Formula  Space group  Case  Functional  Remark  Result
BaRaS4Si  Pnma, No. 62  -  r2SCAN+rVV10  -  mean atomic volume 27 Å3/atom
Al3BEu  Pm-3m, No. 221  -  r2SCAN meta-GGA  -  density ρ 4.52 g/cm³; ΔE vs. competing phases 592 meV per atom; E_coh per atom 3.62 eV atom⁻¹; N(EF) 0.49 per eV per atom
BaAg2(CN)4  I4/mmm  compare: mixture  PBEsol against the same mixture  -  ΔE vs. competing-phase mixture (PBEsol) 392 meV per atom
Na2(OH)2·H2O  Cm, No. 8  -  r2SCAN+D3  -  ΔEf -1.3 eV atom⁻¹
Cs2NaLaP2  P21/m  -  HSE06 hybrid DFT  -  calculated bandgap 1.9 eV
LaO7Si2Y  C2, No. 5  -  r2SCAN meta-GGA  -  magnetic moment 0.0 μB/atom
CuK2NbSe4  Fddd, No. 70  -  DFT (PBE)  -  magnetic moment 0.0 μB/atom
CsMnSe3Y  Cmcm, No. 63  -  HSE06 hybrid DFT  -  calculated bandgap 3.0 eV
Ba2InMnO5  Ima2, No. 46  -  r2SCAN+U  -  density ρ 6.25 g/cm³
C2KNaPd  P-3m1, No. 164  -  r2SCAN+rVV10  -  K0 44 GPa
cubic HOY  F-43m, No. 216  -  DFT (PBE)  -  ΔEf -2.3 eV atom⁻¹
Cr2BrCl5  Cm  -  r2SCAN+rVV10  the magnetic order is undecided  magnetic moment 0.8 μB/atom